First-principles data

| Formula | Symmetry | Functional | Interband ε2 (3 eV) | Interband ε2 (5 eV) |
|---|---|---|---|---|
| Sn₄ZnRh₂ | R3̄m, No. 166 | DFT-r2SCAN | 14 | 8.8 |